Computed values

[HSE] NiPdIn2 (space group Pmm2), (001)-plane biaxial strain: -1%: N(E) within ~0.4 eV of EF = 0.279 states/eV per atom, energy difference ΔE with respect to the unstrained lattice = 1.932 meV atom⁻¹, average of the two in-plane principal stresses (tension taken as positive) = -2.006 GPa
[HSE] Mg3LuTi2N3O3 (space group C2/m): N(E) within ~0.4 eV of EF = 0.187 states/eV per atom
[TASK] Ti2GeSiO8 (space group I-4), with the lattice vectors of Hf2GeSiO8: calculated bandgap = 2.98 eV
[r²SCAN] KSeO4 (space group P-1), uniaxially strained by +2.25% along [100] (remark: doubtful: it relaxed to a cell whose proportions differ from the given one's by over 8%): cell volume per atom = 17.2 A^3/atom
[WC] NaLiHfF6 (space group P312) (remark: doubtful): average electron effective mass = 4.95 m0
[HISS] V3WCo2Ge3 (space group Amm2): calculated bandgap = 0.00 eV
[DFT-LDA] Cr2NiGe (space group P4/mmm) (remark: without LO-TO splitting): highest phonon wavenumber at q = 0 (without LO–TO splitting) = 321 cm-1
[HSE] YIrFeB2 (space group I-4m2): N(E) within ~0.2 eV of EF = 0.183 states/eV per atom